compound	space group	system	functional	remark	result
Ca<sub>3</sub>GeS<sub>4</sub>	Pmm2	substitutional P impurity at the S site (next to 2 Ca and 4 Ge), 1 in 16	MACE-MPA-0 (machine-learned potential)	-	energy of substitution 1.33 eV
CsClF6	R-3	(11-20) surface, 3.9 Å film	HSE06 hybrid DFT	-	calculated smallest valence-to-conduction band gap at the same k-point 4.329 eV
Sc4Rh2CoPd	R-3m	neutral Co-on-Pd antisite, 32-atom cell, from the pure elements	r2SCAN meta-GGA	doubtful: the cells may be in different spin or electronic states, so their differences needn't come from the stated change	defect formation energy 0.21 eV
Ta2WMo2	Fmm2	(010) surface, 6.8 Å film	HSE06 hybrid DFT	-	calculated band gap 0.00 eV